{"formula": "Ca5Sb2Te2", "sg": "Cmce, no. 64", "xc": "r2SCAN+rVV10", "rms displacement at 298 K (Ca, a) [Å]": 0.106, "rms displacement at 298 K (Ca, b) [Å]": 0.116, "rms displacement at 298 K (Ca, c) [Å]": 0.115, "rms displacement at 298 K (Sb, a) [Å]": 0.100, "rms displacement at 298 K (Sb, b) [Å]": 0.090, "rms displacement at 298 K (Sb, c) [Å]": 0.089}
{"formula": "Sr2CaWN4", "sg": "Pmn2_1, no. 31", "xc": "r²SCAN", "electron Frohlich coupling": 2.42, "electron polaron binding [meV]": 136, "electron polaron mass [m_e]": 2.6, "hole Frohlich coupling": 2.58, "hole polaron binding [meV]": 144, "hole polaron mass [m_e]": 2.9}